Ta2RuCN2 (space group Pm) by DFT-HSE06 -> mean density of states in a window of roughly ±0.4 eV centred on EF 0.332 states/eV per atom